Calculated properties

| compound | space group | case | method | remark | result |
|---|---|---|---|---|---|
| α-Al2O3 | R-3c | As on Al's site, net spin 1 μB at charge -3 and 0 μB at charge -4, in a metastable form at charge -3 | HISS | one charge is never the lowest (negative U); an unsure charge correction; such values missed their lab check | E_rel (q = -3, from the q = -4 geometry) 1.67 eV; Huang-Rhys parameter for charge state -3, from the relaxed geometry of charge state -4 54; ħΩ (charge -3, -3/-4 configuration coordinate) 25 meV; E_rel (q = -4, from the q = -3 geometry) 2.05 eV; Huang-Rhys parameter for charge state -4, from the relaxed geometry of charge state -3 48; ħΩ (charge -4, -3/-4 configuration coordinate) 37 meV |
| regular Al-O bond near the Al2O3/4H-SiC(0001) interface | - | 1.3 Å into the amorphous Al2O3 from interface 1, the Si face, (0001), of 4H-SiC against Al2O3, total charge 0, reaction: Al-O + H2O → Al-OH + H-O | HSE06 + transition-state theory with a kT/h prefactor | one path at one site in one model; an end point may not be fully relaxed; r2SCAN's zero-point terms may not suit the hybrids; not checked against measurements | log10(k_forward [s⁻¹]), ZPE included, at 125 °C -2.8; log10(k_forward [s⁻¹]), ZPE included, at 400 °C 3.8; log10 k_−1 (k_−1 in s⁻¹, reverse step, ZPE-corrected) at 125 °C 10.7; log10 k_−1 (k_−1 in s⁻¹, reverse step, ZPE-corrected) at 400 °C 11.9 |
| glassy Hf2Si2O5N2 | - | one N2 molecule, lowest-energy site in one cell, centered 2.39 Å from the nearest atom of the pristine glass, shortest contact N–Hf 2.45 Å | PBE0-D3(BJ) on r2SCAN+rVV10 geometries | not checked against measurements; a learned potential made the glass | insertion energy (from the gas phase, negative when bound) 0.14 eV |
| the reaction CH2CH2NH2* → CHCH2NH2* + H* on Co/Si-terminated CoSi2(110) | - | - | r2SCAN+rVV10//rev-vdW-DF2 | the same calculation in rev-vdW-DF2 missed its lab check | energy barrier for the surface reaction from the adsorbed initial state 0.83 eV |
| alpha-quartz silicon dioxide | P3_221 | zirconium substituting for silicon paired with zirconium substituting for silicon, charge +1, spin 1/2, about C1 symmetry, nucleus: O with 2 Zr at 2.10 to 2.17 Å, with the most spin | HSE06 hybrid DFT | - | ¹⁷O HFC principal value Aii (lowest in magnitude) 88.0 MHz; ¹⁷O HFC principal value Aii (second largest in magnitude) 89.4 MHz; principal component of A(¹⁷O) with the largest absolute value -297 MHz; core-polarization contribution to the ¹⁷O isotropic hyperfine coupling constant 110 MHz |
| hafnium orthosilicate | I4_1/amd | cobalt substituting for hafnium, charge +1, spin 3, about C1 symmetry, nucleus: O with 1 Si at 1.64 Å, 1 Co at 1.93 Å and 1 Hf at 2.28 Å, 1.93 Å from the atom with the most spin | r2SCAN on HSE06 geometries | a lower, rearranged state exists; the ground state is unsure; in a test radical the isotropic part was over 25% off the all-electron value | isotropic ¹⁷O hyperfine constant A_iso -18.3 MHz; ¹⁷O dipolar hyperfine coupling T (A∥ = a_iso + 2T) -1.77 MHz |
| the reaction Rh(EtCp)(chd)* → Rh(chd)* + (EtCp)* on Rh(211) precovered with 11.2 H per nm² | - | 1.78 nm² cell, chd: 1,3-cyclohexadiene | RPBE//rev-vdW-DF2 | the saddle has no imaginary mode on a rigid slab; an earlier saddle may be higher; it binds differently on the clean surface; the clean surface's value is doubtful | transition-state energy relative to that on the clean surface, both referenced to the gas phase 1.06 eV |
| the aqueous cleavage of the Sc-O bond of ScCl2(H2O)-OSc(OH)2(H2O) (a cluster model of Sc2O3) by HCl | - | 3 further explicit waters, etchant at 1 mol/L, its parts already together, an alternative to the lowest path found, a path on which the metal first binds the new group | LC-ωPBE-D3(BJ)/SMD//B3LYP-D4 | this method missed its lab check; the metal has fewer neighbors than in many solids, so may react far more easily than its film; the metal may hold too few waters; ωB97M-V's barriers on metals are below measured ones; forms with a further bridge, which can be much lower, were left out | Gibbs free energy barrier at 25 °C (largest rise from the reactants or any preceding minimum) 56.5 kJ mol⁻¹ |
| p(2×2) asymmetric-dimer phase of clean Si0.5Ge0.5(100) | - | C atom (bonded to 3 H and N; one of 4 alike) of intact adsorbed SiMe2(NMe2)2, areal coverage of 0.82 per square nanometer | PBEsol ΔSCF on r2SCAN+rVV10 geometries | its lab check passed, but had no case like this; one random arrangement of the alloy; at best metastable, as a reacted form is lower | C 1s BE (vs. E_vac of the adsorbate-free surface, one-point calibration to experiment) 291.73 eV |
| single Rh_Al defect 2.8 Å beneath the Al-terminated RuAl(100) surface | - | - | rev-vdW-DF2 | - | perpendicular height of rhodium measured from the outermost atoms of the clean surface -2.81 Å; deviation of the rhodium atom from the regular lattice position 0.01 Å; nearest Rh–Ru separation 2.60 Å; nearest Rh–Al separation 2.79 Å; partial charge on Rh from Bader analysis -0.32 e; max. host atom displacement 0.04 Å |
| copper | Fm-3m | random substitution of copper by tantalum, 5.8 defects per 100 lattice sites, static lattice, directionally averaged | LDA + Kubo-Greenwood on PBEsol geometries | - | residual resistivity ρ0 85.0 uOhm cm; residual electrical resistivity normalized by defect concentration 15 μΩ cm per % of sites |
| rhombohedral LaAlO3 | R-3c | F on O's site next to interstitial H, charge 0, atom: Al with 1 H at 1.80 Å, 5 O at 1.85 to 1.97 Å and 1 F at 2.41 Å, 1.8 Å from the defect | HSE06 ΔSCF on r2SCAN geometries | such values missed their lab check, which had only other elements | ΔEB(Al 2p) relative to the perfect crystal 0.02 eV |
| cleavage of the Ga–Sb bond by HBr in water for the GaCl2(H2O)-SbH2 cluster model of GaSb | - | microsolvated by 3 additional H2O, c(preassociated etchant) = 1 mol/L, entering ligand first adds to the metal center | PBE0-D3(BJ)/SMD//B3LYP-D4 | this method missed its lab check; in ωB97M-V/SMD it lies below a neighboring minimum, so is no barrier from that side; the vibrations don't confirm a saddle; includes the metal's uptake of water; the metal may hold too few waters | ΔG(separated reactants → Ga-Sb cleavage TS3) at 25 °C 52.9 kJ mol⁻¹ |
| non-crystalline InGaZnO4 | - | H on metal at an O vacancy holding one H (charge -1; with two electrons trapped on metals) | LAK on r2SCAN geometries | such values missed their lab check, which had only other elements; a learned potential made the glass; most sites may ionize in a larger cell; some sites aren't minima in HSE06; some sites include a lasting rearrangement of the glass; most sites are probably less stable than at charge +1 | arithmetic mean of the ²H C_Q magnitudes at 66 sites 0.068 MHz; lowest absolute value of C_Q(²H) across 66 sites 0.030 MHz; largest ²H NMR quadrupolar coupling magnitude C_Q in a set of 66 sites 0.105 MHz; standard deviation (1σ) of the magnitude of the ²H quadrupolar coupling constant C_Q over 66 sites 0.016 MHz; mean magnitude of the nuclear quadrupole coupling constant C_Q of ²H over the 7 sites bonded to 1 Ga 0.080 MHz; mean magnitude of the nuclear quadrupole coupling constant C_Q of ²H over the 14 sites bonded to 1 Ga and 1 Zn 0.074 MHz |
| gaseous VCl3(NiPr2) | - | name: trichloro(diisopropylamido)vanadium | B2GP-PLYP-D3(BJ)//ωB97X-D3(BJ) | not checked against measurements; spin-contaminated | first vertical ionization energy 7.82 eV; vertical electron affinity EA_v 2.86 eV; electron affinity (adiabatic) 3.38 eV |
| clean InP(110) | - | etch step HCl(g) → Cl (on 1 In) + H (on 1 P) (HCl splitting its H-Cl bond, starting over In and P), periodic slab with a lateral area of 1.47 nm² | r2SCAN+rVV10 | its k-points omit Γ, so the gap may be too wide | E_HOMO (slab, before reaction, vs. vacuum) -5.66 eV; vacuum-aligned LUMO level of the starting slab -3.80 eV |